crystal; symmetry; system; method; average DOS within approximately ±0.2 eV of the Fermi level [states/eV per atom]; mean Fermi speed [10⁵ m/s]
RuCuAl2; P4/mmm, No. 123; -; DFT (r2SCAN); 0.280; 6.971
Au2AlSn; P-6m2, No. 187; [0001] axis strained uniaxially by -0.75%; WC; 0.285; 10.73